Computed values

[B3LYP-D4/C-PCM] the second intermediate in the aqueous oxidation of the Ge-Si bond of Ge(SiH3)(OH)2-SiH3 (a cluster model of SiGe) by H2O2, 1 further explicit water, etchant at 1 mol/L, multistep oxidation; at this point: with the bond broken and nothing in its place: Ge-Si bond distance (bond to the leaving group) = 5.315 Å
[ωB97X-D3(BJ)] gaseous Ge(SiH3)3, name: tris(silyl)germanium: distance between the central Ge atom and a coordinating Si atom = 2.350 Å, Si–Ge–Si angle = 115 °